Simulation summary

Compound & System & Method & Remark & Result \\
\hline
additional O atom in a-W$_{2}$N & in one cell, at the most stable site, with nearby atoms W 2.00, W 2.06, W 2.10, W 2.11 Å away, without zero-point energy & DFT-r2SCAN & not checked against measurements; a cell of the glass isn't fully settled; a learned potential made the glass & E$_{sol}$ (most stable site, per atom, vs. triplet O$_{2}$ gas) -2.96 eV \\
additional H atom in a-Ir$_{45}$Ta$_{55}$ & in one cell, at the most stable site, with nearby atoms Ta 1.90, Ta 1.96, Ta 2.09, Ta 2.11 Å away, without zero-point energy & PBEsol on rescaled r2SCAN geometries & the same calculation in r2SCAN missed its lab check on diffusion barriers; a learned potential made the glass & absorption energy per atom at the most stable site relative to H$_{2}$ gas -0.53 eV \\
additional O atom in a-Al$_{60}$Ti$_{40}$ & mean over cells, without zero-point energy & RPBE on rescaled r2SCAN geometries & not checked against measurements; a learned potential made the glass & E$_{sol}$ (most stable site, per atom, vs. triplet O$_{2}$ gas) -4.18 eV \\
additional Cl atom in a-MoN & in one cell, at the most stable site, with nearby atoms Mo 2.38, Mo 2.41, Mo 2.49, N 2.61, N 2.71 Å away, without zero-point energy & RPBE on rescaled r2SCAN geometries & not checked against measurements; the glass itself settled at a site, which makes this unsure; a most stable site has a host atom moved to another place, and a lower one may have been missed; a learned potential made the glass & absorption energy per atom at the most stable site relative to Cl$_{2}$ gas -0.23 eV \\
an extra O atom in amorphous Ti42Si8N50 & in one cell, at the most stable site, with nearby atoms Si 1.66, Ti 1.91, Ti 2.32 Å away, without zero-point energy & PBEsol on rescaled r2SCAN geometries & not checked against measurements; a learned potential made the glass & E$_{sol}$ (most stable site, per atom, vs. triplet O$_{2}$ gas) -4.23 eV \\
an extra C atom in amorphous TiSi & in one cell, at the most stable site, with nearby atoms Si 1.84, Ti 2.04, Ti 2.09, Ti 2.19, Ti 2.20, Ti 2.32 Å away, without zero-point energy & DFT-r2SCAN & not checked against measurements; a learned potential made the glass & solution energy at the most stable site (per atom, from diamond) -0.76 eV \\
an extra H atom in amorphous Ru50Ta50 & mean over cells, without zero-point energy & DFT-r2SCAN & this method missed its lab check on diffusion barriers; a learned potential made the glass & absorption energy per atom at the most stable site relative to H$_{2}$ gas -0.34 eV \\
additional N atom in a-TiSi & in one cell, at the most stable site, with nearby atoms Si 1.84, Ti 2.01, Ti 2.05, Ti 2.13, Ti 2.18, Ti 2.51 Å away, without zero-point energy & PBEsol on rescaled r2SCAN geometries & not checked against measurements; a site's energy may be too low, if the glass itself settled; a learned potential made the glass & absorption energy per atom at the most stable site relative to N$_{2}$ gas -2.11 eV \\
additional N atom in a-Ta$_{2}$N & mean over cells, without zero-point energy & PBEsol on rescaled r2SCAN geometries & not checked against measurements; a learned potential made the glass & absorption energy per atom at the most stable site relative to N$_{2}$ gas -2.49 eV \\
additional O atom in a-Ta$_{50}$Si$_{20}$N$_{30}$ & in one cell, at the most stable site, with nearby atoms Ta 2.04, Ta 2.13, Ta 2.22, Ta 2.43 Å away, without zero-point energy & PBEsol on rescaled r2SCAN geometries & not checked against measurements; the glass itself settled at a site, which makes this unsure; a learned potential made the glass & E$_{sol}$ (most stable site, per atom, vs. triplet O$_{2}$ gas) -3.16 eV \\
additional O atom in a-Ta$_{4}$N & mean over cells, without zero-point energy & RPBE on rescaled r2SCAN geometries & not checked against measurements; a most stable site has a host atom moved to another place, and a lower one may have been missed; a learned potential made the glass & E$_{sol}$ (most stable site, per atom, vs. triplet O$_{2}$ gas) -3.60 eV \\
an extra N atom in amorphous WN & mean over cells, without zero-point energy & DFT-r2SCAN & not checked against measurements; a cell of the glass isn't fully settled; a learned potential made the glass & absorption energy per atom at the most stable site relative to N$_{2}$ gas -0.59 eV \\
additional H atom in a-Ti$_{60}$Ni$_{40}$ & in one cell, at the most stable site, with nearby atoms Ti 1.88, Ti 1.90, Ti 1.92, Ti 1.93 Å away, without zero-point energy & DFT-r2SCAN & this method missed its lab check on diffusion barriers; a learned potential made the glass & absorption energy per atom at the most stable site relative to H$_{2}$ gas -0.77 eV \\
additional O atom in a-Ir$_{45}$Ta$_{55}$ & in one cell, at the most stable site, with nearby atoms Ta 2.10, Ta 2.12, Ta 2.12, Ta 2.29, Ta 2.34 Å away, without zero-point energy & RPBE on rescaled r2SCAN geometries & not checked against measurements; a learned potential made the glass & E$_{sol}$ (most stable site, per atom, vs. triplet O$_{2}$ gas) -3.26 eV \\
an extra O atom in amorphous Ta2N & in one cell, at the most stable site, with nearby atoms Ta 2.07, Ta 2.11, Ta 2.12, Ta 2.14 Å away, without zero-point energy & RPBE on rescaled r2SCAN geometries & not checked against measurements; the glass itself settled at a site, which makes this unsure; a learned potential made the glass & E$_{sol}$ (most stable site, per atom, vs. triplet O$_{2}$ gas) -3.52 eV \\
additional H atom in a-Ta$_{2}$N & in one cell, at the most stable site, with nearby atoms Ta 1.90, Ta 2.04, Ta 2.05 Å away, without zero-point energy & RPBE on rescaled r2SCAN geometries & not checked against measurements; a learned potential made the glass & absorption energy per atom at the most stable site relative to H$_{2}$ gas -0.44 eV \\
additional N atom in a-Ta$_{36}$Si$_{14}$N$_{50}$ & in one cell, at the most stable site, with nearby atoms Si 1.72, Ta 2.01, Ta 2.08, Ta 2.21 Å away, without zero-point energy & DFT-r2SCAN & not checked against measurements; a learned potential made the glass & absorption energy per atom at the most stable site relative to N$_{2}$ gas -1.76 eV \\
an extra O atom in amorphous Ti35Si22N43 & in one cell, at the most stable site, with nearby atoms Si 1.66, Ti 2.04, Ti 2.12, Ti 2.20 Å away, without zero-point energy & RPBE on rescaled r2SCAN geometries & not checked against measurements; a learned potential made the glass & E$_{sol}$ (most stable site, per atom, vs. triplet O$_{2}$ gas) -3.55 eV \\
an extra O atom in amorphous W36Si14N50 & mean over cells, without zero-point energy & PBEsol on rescaled r2SCAN geometries & not checked against measurements; a learned potential made the glass & E$_{sol}$ (most stable site, per atom, vs. triplet O$_{2}$ gas) -3.88 eV \\
additional C atom in a-Ti$_{42}$Si$_{8}$N$_{50}$ & in one cell, at the most stable site, with nearby atoms Si 1.84, Si 1.91, Ti 2.16, Ti 2.28, Ti 2.31, Ti 2.39 Å away, without zero-point energy & DFT-r2SCAN & not checked against measurements; a learned potential made the glass & solution energy at the most stable site (per atom, from diamond) -1.23 eV \\
an extra F atom in amorphous Ru50Ta50 & in one cell, at the most stable site, with nearby atoms Ta 2.15, Ta 2.16, Ru 2.28, Ta 2.28, Ta 2.68 Å away, without zero-point energy & PBEsol on rescaled r2SCAN geometries & not checked against measurements; a learned potential made the glass & absorption energy per atom at the most stable site relative to F$_{2}$ gas -1.59 eV \\
additional N atom in a-Ti$_{42}$Si$_{8}$N$_{50}$ & in one cell, at the most stable site, with nearby atoms Si 1.84, Ti 2.00, Ti 2.03, Ti 2.12, Ti 2.20 Å away, without zero-point energy & RPBE on rescaled r2SCAN geometries & not checked against measurements; a learned potential made the glass & absorption energy per atom at the most stable site relative to N$_{2}$ gas -1.78 eV \\
additional O atom in a-W$_{2}$C & in one cell, at the most stable site, with nearby atoms W 2.04, W 2.07, W 2.09, W 2.10 Å away, without zero-point energy & DFT-r2SCAN & not checked against measurements; a learned potential made the glass & E$_{sol}$ (most stable site, per atom, vs. triplet O$_{2}$ gas) -2.00 eV \\
an extra O atom in amorphous Ta36Si14N50 & in one cell, at the most stable site, with nearby atoms Si 1.73, Ta 2.00, Ta 2.64 Å away, without zero-point energy & RPBE on rescaled r2SCAN geometries & not checked against measurements; a learned potential made the glass & E$_{sol}$ (most stable site, per atom, vs. triplet O$_{2}$ gas) -3.34 eV \\